Computed values

| formula | symmetry | method | formation energy from the elements [eV atom⁻¹] |
|---|---|---|---|
| Os2Al2Si | P4/nmm, No. 129 | r2SCAN meta-GGA | -0.56 |
| Gd4NiGe3O13 | P63 | r2SCAN meta-GGA | -2.69 |